First-principles data

Ga1 In1 O4 Zn1 [#160], B_Ga, off-center boron in the +2 charge state, ordered host model; PBEsol; interatomic distance between B and the 5th nearest of the oxygen atoms neighboring it or its starting position 2.37 Å; B–O stretching force constant for the 5th nearest O among the neighbors of B and of its initial site 2.2 eV/Å²
Mg1 O1, B_Mg, neutral, off-center B, 1 unpaired electron; r2SCAN; B–O distance for the 3 nearest O atoms among the neighbors of B and of its initial site 1.55 Å; k_stretch(B–O) for the 3 nearest O neighbouring B or its starting site 6.2 eV/Å²; length of the 4th to 6th shortest B···O contacts among O atoms neighboring B or its site before relaxation 2.73 Å; radial force constant for the 4th to 6th shortest B–O contacts (counting O atoms neighbouring B or its unrelaxed site) 0.1 eV/Å²